Computed values

Formula  System  Method  Remark  Result
otherwise clean Ge0.875Sn0.125(001)(2×1) of an unrelaxed epilayer lattice-locked to germanium, −1.9% biaxial strain  reaction Cl* + H* → HCl(g) (recombinative desorption) at the two atoms of one dimer (Ge-Cl and Ge-H), periodic surface cell, 2.56 nm²  r2SCAN+rVV10  one random arrangement of the alloy  transition-state interatomic distance of the Cl–H bond made in the reaction 1.44 Å; TS bond length of the Ge–H bond that is cleaved 2.03 Å; TS bond length of the Ge–Cl bond that is cleaved 2.60 Å; lower-bound estimate of the transition structure's imaginary frequency 170 1/cm
Si(001)-(2×1):H surface, apart from the reacting sites  reaction SiCl3* + H* → SiCl2* + HCl(g) (elimination from an adsorbed fragment; the group's Cl leaves with the other site's H, and its Si atom bonds to that site) at neighbouring atoms of two dimers in one row (Ge-SiCl3 and Ge-H), periodic surface cell, 2.36 nm²  r2SCAN+rVV10  -  transition-state interatomic distance of the Cl–H bond made in the reaction 1.43 Å; transition-state interatomic distance of the Si–Ge bond made in the reaction 3.11 Å; TS bond length of the Si–Cl bond that is cleaved 2.66 Å; TS bond length of the Ge–H bond that is cleaved 2.02 Å; lower-bound estimate of the transition structure's imaginary frequency 401 1/cm
Si(001)-(2×1):H surface, apart from the reacting sites  reaction Cl* + H* → HCl(g) (recombinative desorption) at neighbouring atoms of two dimers in one row (Si-Cl and C-H), periodic surface cell, 2.36 nm²  r2SCAN+rVV10  other bonds change too; the saddle may be that of another motion; the surface rearranged as it relaxed  transition-state interatomic distance of the Cl–H bond made in the reaction 1.28 Å; TS bond length of the C–H bond that is cleaved 3.07 Å; TS bond length of the Si–Cl bond that is cleaved 4.10 Å; lower-bound estimate of the transition structure's imaginary frequency 128 1/cm
otherwise H-saturated Si(110)  reaction Cl* + H* → HCl(g) (recombinative desorption) at two bonded surface atoms (Si-Cl and Si-H), periodic surface cell, 1.25 nm²  r2SCAN+rVV10  -  transition-state interatomic distance of the Cl–H bond made in the reaction 1.32 Å; TS bond length of the Si–H bond that is cleaved 2.52 Å; TS bond length of the Si–Cl bond that is cleaved 2.64 Å; lower-bound estimate of the transition structure's imaginary frequency 71 1/cm
hydrogen-covered Si0.75Ge0.25 (001) surface with 2×1 periodicity, apart from the reaction site, with in-plane lattice constrained to silicon (ε = −1.0%)  reaction Cl* + H* → HCl(g) (recombinative desorption) at the two atoms of one dimer (Si-Cl and Si-H), periodic surface cell, 2.36 nm²  r2SCAN+rVV10  one random arrangement of the alloy; the saddle may be that of another motion  transition-state interatomic distance of the Cl–H bond made in the reaction 1.28 Å; TS bond length of the Si–H bond that is cleaved 3.96 Å; TS bond length of the Si–Cl bond that is cleaved 3.00 Å; lower-bound estimate of the transition structure's imaginary frequency 110 1/cm